Calculated properties

GAM run on orthorhombic Ca3NbN3 (space group Cmcm, orthorhombic), C replacing N (6-fold site), 1 in 12 (remark: doubtful) finished: total magnetic moment per cell = 0.000 Bohr magnetons, maximum spin magnetic moment on a single atom = 0.000 Bohr magnetons
r2SCAN+D3(BJ) run on tetragonal Ti3IrRh2 (space group P4/mmm, tetragonal) finished: theoretical VBM–CBM gap = 0.00 eV
SOGGA run on tetragonal TiMnAl2 (space group P4/mmm, tetragonal) (remark: doubtful: it includes the strain energy of another functional's geometry) finished: E_f = -0.28 eV/atom
DFT (PBEsol) run on triclinic Hf6C3N2O (space group P-1, triclinic), neutral N on the C site (site 1 of 2), 36-atom cell, from the pure elements finished: energy of formation = -1.45 eV